Crystal; System; Theory; Remark; Result
acid dissociation [Cu(C2H3O2)(H2O)] ⇌ [Cu(C2H3O2)(OH)]⁻ + H⁺ in water; ligand, in any protonation state: acetate; DLPNO-CCSD(T)/CBS//B3LYP-D4 plus ωB97M-V/SMD solvation with no outer waters and a literature proton hydration energy; "the same calculation in ωB97M-V/SMD missed its lab check; the method's mean absolute error on like measurements is 4.4 log units"; pKa at 25 °C 9.0
[B(HO2)(OH)3]⁻ = [B(O2)(OH)3]²⁻ + H⁺ (aqueous); ligand, in any protonation state: peroxide; PBE0-D3(BJ)/SMD//B3LYP-D4 with 12 explicit outer waters; "the same calculation in ωB97M-V/SMD missed its lab check; the method's mean absolute error on like measurements is 2.2 log units"; pKa at 25 °C 9.3
the aqueous equilibrium [VO(H3SiO4)(OH)(H2O)3]⁺ ⇌ [VO(H3SiO4)(OH)2] + 2 H2O + H⁺; ligand, in any protonation state: silicate; ωB97M-V/SMD//B3LYP-D4 with 12 explicit outer waters plus a DLPNO-CCSD(T) correction found without them; "the same calculation in ωB97M-V/SMD missed its lab check; the method's mean absolute error on like measurements is 1.9 log units"; pKa at 25 °C -3.0
[WO2(C3H2O4)(OH)(H2O)]⁻ = [WO2(C3H2O4)(OH)2]²⁻ + H⁺ (aqueous); ligand, in any protonation state: malonate; ωB97M-V/SMD//B3LYP-D4 with 12 explicit outer waters; "this method missed its lab check; the method's mean absolute error on like measurements is 1.6 log units"; "pKa at 25 °C 3.7; standard Gibbs energy of reaction at 25 °C 21.2 kJ/mol"